Calculated properties

* the reaction AlCl3* → AlCl2* + Cl* on Mo(110): harmonic transition-state theory on r²SCAN+rVV10//rev-vdW-DF2 (remark: the same calculation in rev-vdW-DF2 missed its lab check on barriers; it probably has a faster way to split; no saddle, as the path falls straight to the products; further bonds break past the saddle) log10 k$_{f}$(200 °C) in s⁻¹ 9.3, log10 k$_{f}$(300 °C) in s⁻¹ 9.7, log10 k$_{f}$(400 °C) in s⁻¹ 10.1, log10 of the reverse reaction rate per site in s⁻¹ at unit coverages and 300 °C 6.4, base-10 logarithm of the reactive sticking coefficient at 300 °C 0.0
* reaction Pt(CH3)3(Cp)* → Pt(CH3)3* + (Cp)* on Si-terminated PtSi(011) (axes b < a < c) precovered with 5.7 Cl per nm², surface cell area 1.58 nm²: harmonic transition-state theory on RPBE//rev-vdW-DF2 (remark: the surface itself rearranges; the layer rearranges into a higher form than its reference, and a lower one may exist; DFT didn't follow the whole path; may be too fast, as any rise to the separated fragments isn't counted; the reactant is unbound in this method, so this means little) log10 k$_{f}$(200 °C) in s⁻¹ -9.6, log10 k$_{f}$(300 °C) in s⁻¹ -5.8, log10 k$_{f}$(400 °C) in s⁻¹ -3.2
* H transfer from adsorbed CH$_{3}$C(CH$_{2}$)N to the Ni/Si-terminated NiSi(010) surface (unit cell with b < a < c) to give CH$_{3}$C(CH)N* and H*: harmonic transition-state theory on rev-vdW-DF2 (remark: this method missed its lab check on barriers) log10 k$_{f}$(200 °C) in s⁻¹ 2.3, log10 k$_{f}$(300 °C) in s⁻¹ 4.3, log10 k$_{f}$(400 °C) in s⁻¹ 5.6, log10 of the reverse reaction rate per site in s⁻¹ at unit coverages and 300 °C 4.8
* reaction Ru(hfac)2(CO)2* → Ru(CF3C(O)CC(CF3)O)(hfac)(CO)2* + H* on Ru(0001) precovered with 5.0 H per nm², 1.59 nm² cell, hfac: hexafluoroacetylacetonate: harmonic transition-state theory on r²SCAN+rVV10//rev-vdW-DF2 (remark: the same calculation in rev-vdW-DF2 missed its lab check on clean surfaces' barriers; the search may have missed a lower arrangement of the layer; may be too fast, as any rise to the separated fragments isn't counted) log10 k$_{f}$(200 °C) in s⁻¹ 5.1, log10 k$_{f}$(300 °C) in s⁻¹ 6.6, log10 k$_{f}$(400 °C) in s⁻¹ 7.7
* decomposition of chemisorbed or physisorbed HN(CH$_{3}$)$_{2}$ to surface-bound N(CH$_{3}$)$_{2}$ and H on Co/Si-terminated CoSi$_{2}$(110): harmonic transition-state theory on rev-vdW-DF2 (remark: this method missed its lab check on barriers) log10 k$_{f}$(200 °C) in s⁻¹ 3.9, log10 k$_{f}$(300 °C) in s⁻¹ 5.5, log10 k$_{f}$(400 °C) in s⁻¹ 6.7, log10 of the reverse reaction rate per site in s⁻¹ at unit coverages and 300 °C 2.6, base-10 logarithm of the reactive sticking coefficient at 300 °C -1.6
* SiCl$_{3}$N(CH$_{3}$)$_{2}$_ad → N(CH$_{3}$)$_{2}$_ad + SiCl$_{3}$_ad on ZrSi$_{2}$(021) (Si-term., c < a < b): harmonic transition-state theory on optB88-vdW//rev-vdW-DF2 (remark: the same calculation in rev-vdW-DF2 missed its lab check on barriers; a lower path, on which other bonds change too, may exist; only an estimate, as no saddle converged) log10 k$_{f}$(200 °C) in s⁻¹ -2.6, log10 k$_{f}$(300 °C) in s⁻¹ 0.0, log10 k$_{f}$(400 °C) in s⁻¹ 1.9, log10 of the reverse reaction rate per site in s⁻¹ at unit coverages and 300 °C -9.8, base-10 logarithm of the reactive sticking coefficient at 300 °C -10.8
* dissociation of adsorbed HI into adsorbed H and I on Ir(111) with 7.8 preadsorbed Cl atoms per nm², surface cell area 1.03 nm²: harmonic transition-state theory on r²SCAN+rVV10//rev-vdW-DF2 (remark: the same calculation in rev-vdW-DF2 missed its lab check on clean surfaces' barriers; the layer rearranges into a higher form than its reference, and a lower one may exist; the search may have missed a lower arrangement of the layer) log10 k$_{f}$(200 °C) in s⁻¹ 10.1, log10 k$_{f}$(300 °C) in s⁻¹ 10.6, log10 k$_{f}$(400 °C) in s⁻¹ 10.9, log10 of the reverse reaction rate per site in s⁻¹ at unit coverages and 300 °C 4.2
* Si$_{2}$Cl$_{6}$(ad) → 2 SiCl$_{3}$(ad) on Si-terminated NbSi$_{2}$(10-12), precovered with 13.7 F per nm², surface cell area 1.53 nm²: harmonic transition-state theory on RPBE//rev-vdW-DF2 (remark: the surface itself rearranges; the barrier may be too high, as the path starts above the reactants' lowest state; the layer rearranges into a higher form than its reference, and a lower one may exist; may include a further rebuilding of the surface; no saddle, and the path may rise further; may be too fast, as any rise to the separated fragments isn't counted; the reactant is unbound in this method, so this means little) log10 k$_{f}$(200 °C) in s⁻¹ -23.6, log10 k$_{f}$(300 °C) in s⁻¹ -17.1, log10 k$_{f}$(400 °C) in s⁻¹ -12.5